DFT results

With r2SCAN+rVV10, we obtain for SrLaAgSe3 (space group Pnma) a ratio of bulk to shear moduli (K/G) of 1.94, a longitudinal speed of sound of 3.67 km s⁻¹, a shear wave velocity of 2.03 km s⁻¹, a mean sound velocity vm of 2.26 km s⁻¹, a Debye temperature θD of 223 K and a minimum phonon thermal conductivity of 0.47 W/(m·K).